Simulation summary

defect complex of an O vacancy and 2 N substituted for 2 adjoining O in the vicinity of the a-SiO₂–a-InGaZnO₄ interface (structural model 2), 0.5 Å into the amorphous InGaZnO4 from interface 2 by TASK (remark: one site in one model; a metastable level in HSE06; the glass itself may hold the carrier; involves a charge at which two N have bonded as N2 or its anion; a nearby site is lower; a lower state of another sort isn't counted; the defect moves or rebonds away from this site; includes a wider rearrangement of the stack; an unsure charge correction; the same calculation in HSE06 missed its lab check) => Fermi level above the amorphous InGaZnO₄ VBM at which charge states +4 and +3 have equal formation energy 0.43 eV